First-principles data

bare copper(111), reaction [C4H9S]* + RuCp2 → C5H5* + [C4H9S]Ru(C5H5) (RuCp2 = bis(cyclopentadienyl)ruthenium) at a full inhibitor layer of butanethiol (bound by BuSH → C4H9S* + ½ H2; 6.1 per nm²), less one molecule per cell,, 1.48 nm² cell by rev-vdW-DF2//r2SCAN+rVV10 (remark: not checked against measurements) -> E(separated products) − E(separated reactants) 2.81 eV
monoclinic hafnium oxide (P2<sub>1</sub>/c, monoclinic), zirconium-hydrogen pair (Zr<sub>Hf</sub>–H<sub>i</sub>), net spin 1 μB at charge 0 and 0 μB at charge -1, in a metastable form at charge 0 by DD-r2SCAN (remark: one charge is never the lowest (negative U); the host also self-traps holes; such values missed their lab check) -> photoluminescence linewidth at 0 K for recombination of a valence-band hole with the defect in charge state -1 0.59 eV